DFT results

crystal; symmetry; functional; remark; result
magnesium mercury zinc selenide MgHg2Zn3Se6; P3m1, #156; DFT (r2SCAN); doubtful; c-axis phonon thermal conductivity κ_ph at T = 300 K 0.748 W/m·K
ScAg2GaS4; I-4; HSE12s; without LO-TO splitting; maximum zone-center phonon frequency (no LO-TO splitting) 366 1/cm
indium aluminum oxide InAlO3; Pmn21, #31; DFT-PBEsol; -; "lowest ω_opt(Γ) (< 0 if imaginary) -103.1 1/cm; average high-frequency dielectric constant 3.095; long-wavelength index of refraction (isotropic average) 1.759"
MgPt6Zn; Fm-3m; rSCAN; -; volume per atom 15.0 Å^3/atom